Simulation summary

According to r²SCAN+rVV10, one H atom on free-standing graphene with a divacancy whose 4 rim atoms are replaced by N and O in turn (remark: not checked against measurements; roughly relaxed, and needn't be a minimum or a saddle) has an energy relative to the free atom (held at the neck of the widest channel) of -1.95 eV.